Calculated properties

We ran optB86b-vdW on zircon-type BiVO₄ and found that its B0 is 120 GPa. Measurements on BiVO4 (C2/c) find a bulk modulus of 150 GPa.

We ran PBE0 on cubic perovskite RbCaF₃ and found that its calculated band gap Eg is 9.3 eV. When it is measured, the band gap is 10.8 eV (perovskite, impurity luminescence excitation spectrum).